According to r²SCANh, PbCu3InS4 in Ama2 has a calculated band gap of 1.62 eV. At the r²SCAN level, Al2Ga6P2Sb5As in Cm (remark: doubtful: the gap is so narrow that the bands may be inverted) shows a hole mass (harmonic mean over directions) of 0.129 m_e. At the MGGAC level, Ba2AlNbO6 in Fm-3m (remark: doubtful) shows a hole mass (harmonic mean over directions) of 1.232 m_e. At the r²SCAN level, rhombohedral BiAlO3 in R3c shows a hole mass (harmonic mean over directions) of 1.967 m_e. At the evGW@r²SCAN level, Ga3AlN3P in R3m (-0.5% biaxial strain in the (0001) plane) shows a calculated smallest direct gap of 1.128 eV. At the GGA-PBEsol level, TiTaNiAl5 in P4/mmm shows a bulk modulus of 132 GPa. At the PET-OMat-S (machine-learned potential) level, NiAg2Cu3Sn6 in P3m1 shows a bulk modulus of 67 GPa. According to HSE, MgHg2Zn3Te6 in P3m1 (-3.6% biaxial strain in the (10-10) plane) has a volume of 30.6 Å³ per atom. According to SevenNet-0 (machine-learned potential), Ru2Ir3Co in Amm2 (uniaxially strained by -2% along [100]) has a volume of 13.8 Å³ per atom. According to AM05, Mn2Hf2CSi2 in I4/mmm (opposite spins on successive (001) layers) has a density of states within about 0.4 eV of the Fermi level of 0.720 states/eV per atom and a largest spin moment on one atom of 0.682 μB. According to HSE, Ag2AsPO6 in C2/m has a volume of 12.3 Å³ per atom. According to PET-OMat-S (machine-learned potential), Mn4Ni5 in I4/mmm (remark: not the ground state) has a formation energy of -0.01 eV per atom.